[r²SCAN] orthorhombic Ir2NiYSi2 (#74): electrons per atom (filled shells, Si 3p) = 2.9, band centre from the Fermi level (filled shells, Si 3p) = -5.03 eV
[r2SCAN+rVV10] rock-salt PbTe (#225): electrons per atom (filled shells, Pb 6s) = 1.9, band centre from the valence band top (filled shells, Pb 6s) = -7.61 eV, electrons per atom (filled shells, Pb 6p) = 1.8, electrons per atom (filled shells, Te 5s) = 1.8, band centre from the valence band top (filled shells, Te 5s) = -10.68 eV, electrons per atom (filled shells, Te 5p) = 4.4
[r2SCAN+U] triclinic FeTi4P6O24 (#2): electrons per atom (filled shells, O 2p) = 5.0, band centre from the valence band top (filled shells, O 2p) = -3.81 eV
[r2SCAN+U] rhombohedral Mn3VP6O24 (#146): electrons per atom (filled shells, Mn 3d) = 4.7, band centre from the Fermi level (filled shells, Mn 3d) = -4.20 eV, electrons per atom (filled shells, V 3d) = 2.8, band centre from the Fermi level (filled shells, V 3d) = -4.28 eV, electrons per atom (filled shells, P 3p) = 1.0, band centre from the Fermi level (filled shells, P 3p) = -5.14 eV
[r2SCAN+rVV10] monoclinic NpU2Rb3Se6 (#12): electrons per atom (filled shells, Np 5f) = 4.2, band centre from the valence band top (filled shells, Np 5f) = -1.07 eV, electrons per atom (filled shells, Se 4p) = 4.7, band centre from the valence band top (filled shells, Se 4p) = -3.35 eV
[r²SCAN] Y2RuGa (P4/mmm): electrons per atom (filled shells, Ga 4p) = 2.3, band centre from the Fermi level (filled shells, Ga 4p) = -1.96 eV
[r²SCAN] rhombohedral OsBaF6 (#148): electrons per atom (filled shells, Ba 5p) = 6.0, band centre from the valence band top (filled shells, Ba 5p) = -12.39 eV, electrons per atom (filled shells, Os 5d) = 5.4, band centre from the valence band top (filled shells, Os 5d) = -4.12 eV, electrons per atom (filled shells, F 2p) = 5.6, band centre from the valence band top (filled shells, F 2p) = -5.72 eV
[r²SCAN] Sr3RhGa3 (C2/m): electrons per atom (filled shells, Rh 4d) = 8.6, band centre from the Fermi level (filled shells, Rh 4d) = -2.21 eV, electrons per atom (filled shells, Ga 4s) = 1.4, band centre from the Fermi level (filled shells, Ga 4s) = -6.04 eV, electrons per atom (filled shells, Ga 4p) = 2.6, band centre from the Fermi level (filled shells, Ga 4p) = -1.65 eV
[r²SCAN] monoclinic Zn5Co6Ge (#10): electrons per atom (filled shells, Ge 4p) = 3.6, band centre from the Fermi level (filled shells, Ge 4p) = -4.77 eV
[r²SCAN] tetragonal In5CoEr (#123): electrons per atom (filled shells, Er 5d) = 2.5, band centre from the Fermi level (filled shells, Er 5d) = -2.55 eV, electrons per atom (filled shells, Co 3d) = 8.0, band centre from the Fermi level (filled shells, Co 3d) = -1.36 eV, electrons per atom (filled shells, In 5s) = 1.1, band centre from the Fermi level (filled shells, In 5s) = -5.93 eV
[r²SCAN] RhSi3P2 (P1): electrons per atom (filled shells, Rh 4d) = 8.3, band centre from the valence band top (filled shells, Rh 4d) = -3.09 eV, electrons per atom (filled shells, Si 3p) = 2.6, band centre from the valence band top (filled shells, Si 3p) = -3.94 eV, electrons per atom (filled shells, P 3p) = 3.6, band centre from the valence band top (filled shells, P 3p) = -3.91 eV
[r²SCAN] rhombohedral Zn8NbHf3 (#160): electrons per atom (filled shells, Hf 5d) = 3.6, band centre from the Fermi level (filled shells, Hf 5d) = -1.83 eV, electrons per atom (filled shells, Nb 4d) = 4.8, band centre from the Fermi level (filled shells, Nb 4d) = -1.53 eV, electrons per atom (filled shells, Zn 3d) = 9.9, band centre from the Fermi level (filled shells, Zn 3d) = -7.47 eV
[r²SCAN] monoclinic Sr6Te4O12Br4 (#12): electrons per atom (filled shells, Te 5s) = 1.3, band centre from the valence band top (filled shells, Te 5s) = -8.09 eV, electrons per atom (filled shells, Te 5p) = 2.0, band centre from the valence band top (filled shells, Te 5p) = -3.93 eV, electrons per atom (filled shells, Br 4p) = 5.7, band centre from the valence band top (filled shells, Br 4p) = -1.36 eV
[r²SCAN] Ca2YIn2 (Pnma): electrons per atom (filled shells, Y 4d) = 2.0, band centre from the Fermi level (filled shells, Y 4d) = -1.64 eV, electrons per atom (filled shells, In 5s) = 1.4, band centre from the Fermi level (filled shells, In 5s) = -5.40 eV, electrons per atom (filled shells, In 5p) = 2.9, band centre from the Fermi level (filled shells, In 5p) = -1.51 eV
[r²SCAN] monoclinic NbHf2ScC4 (#10): electrons per atom (filled shells, Sc 3d) = 1.8, electrons per atom (filled shells, Hf 5d) = 2.8, electrons per atom (filled shells, Nb 4d) = 3.7, electrons per atom (filled shells, C 2p) = 3.3, band centre from the Fermi level (filled shells, C 2p) = -2.79 eV
[r²SCAN] monoclinic RhZnY2O6 (#14): electrons per atom (filled shells, O 2p) = 5.0, band centre from the valence band top (filled shells, O 2p) = -3.25 eV